Calculated properties

* orthorhombic CaHfO3: r2SCAN, of the electrons alone, at long wavelengths RI 2.021, n_max − n_min 0.017
* Ca3Cu2Be2As4 (P-3m1): r2SCAN+rVV10 net magnetization 0.00 μB per atom
* K4Pt3 (R-3m): r2SCAN+rVV10 net magnetization 0.00 μB per atom
* BaPbAlTaO6 (F-43m): HSE06 hybrid DFT computed minimum direct band gap 5.15 eV, computed electronic band gap E_g with SOC included 4.27 eV
* Pr3NbSb5 (P63/mcm): r2SCAN+rVV10 (remark: 4f moments left out) net magnetization 0.00 μB per atom
* LiSrBr3 (R3c): r2SCAN, for one domain at 0 K magnitude of d_33 along [001] 29.5 pC/N
* TiOBr2 (Imm2): an independent-particle absorption spectrum (r2SCAN+rVV10, shifted to HSE06's gap) Δn at 589 nm 0.213, n(589 nm) 2.39, computed absorption onset relative to the band gap 0.19 eV
* ThCSb (P4/nmm): r2SCAN+rVV10 formation energy per atom -0.20 eV/atom
* CaPtSn (F-43m): r2SCAN meta-GGA net magnetization 0.00 μB per atom
* CaRuSi (P4/nmm): r2SCAN meta-GGA cell volume per atom 20.0 Å³/atom
* YCuSeS (P3m1): HSE06 hybrid DFT computed band gap 2.21 eV
* Bi2I5Cl (Cm): r2SCAN meta-GGA r2SCAN-calculated ε_inf 6.12
* Ar3Hg (P63/mmc): HSE06 hybrid DFT computed band gap 3.71 eV
* Cs2NaAlCl6 (Fm-3m): r2SCAN+rVV10 net magnetization 0.00 μB per atom
* Sr2AgAuGe2 (P-6m2): DFT (PBE) cell volume per atom 26.3 Å³/atom
* CaBe2Ge2-type SrPt2As2: r2SCAN+rVV10 volumetric mass density 10.54 g/cm³, ΔE vs. competing phases 70 meV atom⁻¹, atomisation energy per atom 4.90 eV/atom, density of states at the Fermi energy 0.60 per eV per atom
* LiCuBeSi (F-43m): r2SCAN meta-GGA volumetric mass density 4.02 g/cm³, ΔE vs. competing phases 151 meV atom⁻¹, atomisation energy per atom 3.53 eV/atom, density of states at the Fermi energy 0.14 per eV per atom
* Sr3Ag2 (R-3): r2SCAN+rVV10 volumetric mass density 4.55 g/cm³, ΔE vs. competing phases -1 meV atom⁻¹, atomisation energy per atom 2.65 eV/atom, density of states at the Fermi energy 0.64 per eV per atom
* MgCuGa2 (Cmcm): r2SCAN meta-GGA volumetric mass density 5.93 g/cm³, ΔE vs. competing phases -14 meV atom⁻¹, atomisation energy per atom 3.01 eV/atom, density of states at the Fermi energy 0.19 per eV per atom
* K2SnTe5 (I4/mcm): r2SCAN+rVV10 off-diagonal share of the phonon thermal conductivity at 300 K (r2SCAN including dispersion interactions) 14 %, r2SCAN+vdW average phonon linewidth-to-frequency ratio at 300 K 3.0 %, thermal-conductivity-weighted median phonon mean free path at 300 K from r2SCAN BTE calculations 14.1 nm, mean κ_lat at 300 K with no phonon–isotope scattering (r2SCAN phonon BTE) 0.76 W/m-K, four-phonon contribution to the total scattering rate of heat-carrying phonons at 300 K (BTE, r2SCAN) 12 %, lattice thermal conductivity along the most conductive direction at 300 K (BTE, r2SCAN) 1.15 W/m-K
* Sb2S3 (P21/m): r2SCAN+rVV10 lowest zone-centre optical mode frequency 22 cm-1, highest Γ-point phonon frequency including LO–TO splitting 350 cm-1, mean polar phonon frequency 55 cm-1
* BaZnPo2 (I4/mcm): r2SCAN+rVV10 volumetric mass density 7.71 g/cm³, ΔE vs. competing phases 52 meV atom⁻¹, atomisation energy per atom 3.22 eV/atom
* Be4SiC3 (R-3m): r2SCAN meta-GGA net magnetization 0.00 μB per atom
* K2Nb2Si3O12 (P213): a learned potential, harmonic, on a structure that the potential relaxed and DFT didn't wavenumber of the lowest-lying q = 0 optical phonon computed with an ML potential (negative for an unstable mode) 37 cm-1, MLIP highest zone-center phonon frequency without the non-analytical correction 1154 cm-1, lowest cell-doubling zone-boundary phonon frequency (MLIP, imaginary modes shown as negative) 30 cm-1, imaginary soft-mode frequency from an ML potential (most negative value, 0 if none) 0 cm-1, maximum phonon frequency (machine-learning potential) 1158 cm-1, average vibrational frequency calculated with a machine-learned force field 438 cm-1
* Na5CuOTe2 (P4mm): r2SCAN meta-GGA net magnetization 0.00 μB per atom
* PdPt2S6 (P3m1), temperature: 300: r2SCAN+rVV10 four-phonon contribution to the total scattering rate of heat-carrying phonons at 300 K (BTE, r2SCAN) 5 %, thermal-conductivity-weighted median phonon mean free path at 300 K from r2SCAN BTE calculations 209.5 nm
* KBiTi2O6 (R3): HSE06 hybrid DFT computed minimum direct band gap 4.14 eV, computed electronic band gap E_g with SOC included 3.87 eV; vs experiment: K0.5Bi0.5TiO3 (alloy, P4mm): optical gap 3.01 eV (ceramic, direct, UV-visible), optical gap 3.01 eV (ceramic, direct-gap Tauc plot, UV-visible Tauc plot)
* Ir3Be2Si (P-3m1): linear response in r2SCAN total EPC strength 0.13
* Fe2O3 (P21/c): r2SCAN+U net magnetization 0.00 μB per atom; vs experiment: Fe2O3 (γ (cubic, spinel type), Fd-3m): saturation moment per atom 0.478 μB (at saturation)
* KAsS2 (Cc): HSE06 hybrid DFT computed band gap 2.77 eV
* Cs2PbSe2 (C2/c): r2SCAN with spin-orbit coupling conduction-band-edge spin splitting calculated with r²SCAN 0.000 meV, r²SCAN spin-splitting energy ΔE at the VBM 0.000 meV, Rashba parameter at the conduction band minimum (r2SCAN) 0.00 eV Å, r2SCAN Rashba coefficient α_R at the valence band maximum 0.00 eV Å, valence-band-edge valley splitting calculated with r²SCAN 0.000 meV
* Ti3Se4S2 (P-3m1): DFT (PBEsol) computed band gap 0.00 eV